Calculated properties

According to DFT-PBEsol, tetragonal As1 La1 Pd6 [P4/mmm] has a formation energy from the elements of -0.47 eV atom⁻¹. At the PET-OMat-S (machine-learned potential) level, orthorhombic Ag1 Hf1 Pd6 [Amm2] shows a formation energy from the elements of -0.48 eV atom⁻¹. At the DFT-PBEsol level, tetragonal Co1 Cu1 La2 Mg1 [P4/mmm] shows a formation energy from the elements of 0.07 eV atom⁻¹. At the HSE06+D3(BJ) level, NbS2 [R-3m] shows a formation energy from the elements of -1.21 eV atom⁻¹. In the lab, NbS2 (phase not stated) shows a formation enthalpy of -356 kJ/mol (298.15 K). According to PET-MAD-S 1.6 (machine-learned potential), rhombohedral caesium hexafluorotantalate (CsTaF₆) [R3̄m] has a formation energy from the elements of -3.53 eV atom⁻¹. According to DFT-r2SCAN, monoclinic Ag1 Mg1 O2 P1 S2 [C2] has a formation energy from the elements of -1.47 eV atom⁻¹. At the PET-MAD-S 1.6 (machine-learned potential) level, rhombohedral Se8 Te3 W1 [R3̄m] (remark: doubtful: it includes the strain energy of another functional's geometry) shows a formation energy from the elements of -0.05 eV atom⁻¹. At the DFT-HSE06 level, Ti3Fe4Sn [P4/mmm] (remark: doubtful: it includes the strain energy of another functional's geometry) shows a formation energy from the elements of 0.17 eV atom⁻¹. According to SOGGA, monoclinic Mn1 Mo1 Se3 Te1 [Pm] (remark: doubtful: it includes the strain energy of another functional's geometry) has a formation energy from the elements of -0.40 eV atom⁻¹. According to PBEsol+D3(BJ), trigonal Al2 Cd2 O4 Se1 [P3̄m1] (remark: doubtful: it includes the strain energy of another functional's geometry) has a formation energy from the elements of -1.80 eV atom⁻¹. According to DFT-PBEsol, Fr3RbAu4 [Pmmm] has a formation energy from the elements of -0.11 eV atom⁻¹. According to PET-MAD-S 1.6 (machine-learned potential), MgV2B6 [P6/mmm] has a formation energy from the elements of -0.58 eV atom⁻¹. At the SevenNet-0+D3(BJ) (machine-learned potential) level, C10Br8N2 [P21/c] shows a formation energy from the elements of 0.30 eV atom⁻¹. According to DFT-HSE06, rhombohedral Hf3 Se8 Zr1 [R3̄m] (remark: doubtful: it includes the strain energy of another functional's geometry) has a formation energy from the elements of -1.54 eV atom⁻¹. According to BEEF-vdW, BeNa2SiTeSe3 [P1] (remark: doubtful: it includes the strain energy of another functional's geometry) has a formation energy from the elements of -0.72 eV atom⁻¹. At the rVV10 level, monoclinic Bi1 In1 O7 Si2 [C2] (remark: doubtful: it includes the strain energy of another functional's geometry) shows a formation energy from the elements of -2.31 eV atom⁻¹. At the PET-MAD-S 1.6 (machine-learned potential) level, monoclinic Au4 Hf2 Pd3 [C2/m] shows a formation energy from the elements of -0.62 eV atom⁻¹. According to DFT-r2SCAN, orthorhombic Cu1 Mn1 Si4 Y2 [Amm2] (remark: doubtful: it includes the strain energy of another functional's geometry) has a formation energy from the elements of -0.56 eV atom⁻¹. At the r²SCAN+rVV10 level, trigonal Hf1 S3 Ta1 Te1 [P3m1] shows a formation energy from the elements of -1.25 eV atom⁻¹. According to BEEF-vdW, V6AlGa [Amm2] (remark: doubtful: it includes the strain energy of another functional's geometry) has a formation energy from the elements of -0.17 eV atom⁻¹. According to optB86b-vdW, monoclinic S8 Sn1 V2 W1 [P2/m] (remark: doubtful: it includes the strain energy of another functional's geometry) has a formation energy from the elements of -0.73 eV atom⁻¹. According to DFT (LDA), trigonal Nb2 S1 Se3 [P3m1] has a formation energy from the elements of -0.98 eV atom⁻¹. According to optB88-vdW, monoclinic Mo5 Ni2 [C2/m] (remark: doubtful: it includes the strain energy of another functional's geometry) has a formation energy from the elements of 0.17 eV atom⁻¹. At the mBEEF level, tetragonal Li2 Mn1 Se4 Si1 [I4̄] (remark: doubtful: it includes the strain energy of another functional's geometry) shows a formation energy from the elements of -0.99 eV atom⁻¹. According to DFT-PBEsol, HfZr2VS8 [C222] has a formation energy from the elements of -1.23 eV atom⁻¹. At the DFT-HSE06 level, rhombohedral Cu2 Mn2 Ni1 O6 [R3] (remark: doubtful: it includes the strain energy of another functional's geometry) shows a formation energy from the elements of -1.18 eV atom⁻¹. At the DFT-PBEsol level, orthorhombic As1 S1 Sb1 Te2 [Imm2] shows a formation energy from the elements of 0.09 eV atom⁻¹. According to LAK, SrGeS2 [P4/mmm] has a formation energy from the elements of -1.22 eV atom⁻¹. According to DFT (LDA), PbReF6 [R-3] (remark: doubtful: it includes the strain energy of another functional's geometry) has a formation energy from the elements of -2.27 eV atom⁻¹. According to DFT-r2SCAN, tetragonal Ag2 Rh5 [I4/mmm] has a formation energy from the elements of 0.09 eV atom⁻¹. According to MACE-MPA-0 (machine-learned potential), hexagonal B2 Co3 Ho1 [P6/mmm] has a formation energy from the elements of -0.51 eV atom⁻¹. According to DFT-PBEsol, trigonal Ag2 As4 Cd2 La1 Sc1 [P3m1] has a formation energy from the elements of -0.57 eV atom⁻¹.